First-principles data

| formula | space group | functional | calculated bandgap [eV] |
|---|---|---|---|
| RhInSb | F-43m, No. 216 | r2SCAN | 0.00 |
| PbSn<sub>9</sub>O<sub>20</sub> | P2/c, No. 13 | r2SCAN+rVV10 | 1.47 |
| ZnAlAsTe | P-421m | DD-r2SCANH with spin-orbit coupling | 2.46 |
| KSr3Ir2Ta2O12 | P42/n | r2SCAN | 0.00 |